Calculated properties

β-Si3N4, vanadium replacing Si, charge -1, spin 1, about Cs symmetry, nucleus: V with 4 N at 1.88 to 1.94 Å, part of the defect and with the most spin
functional: DD-PBE0 on HSE06 geometries
remark: not checked against measurements
quadrupole coupling constant e²qQ/h for ⁵¹V: 1.94 MHz

hafnon (HfSiO4), vanadium replacing Hf, charge -2, spin 3/2, about C2v symmetry, nucleus: V with 6 O at 2.12 to 2.22 Å, part of the defect and with the most spin
functional: r2SCAN on HSE06 geometries
remark: not checked against measurements
quadrupole coupling constant e²qQ/h for ⁵¹V: 2.68 MHz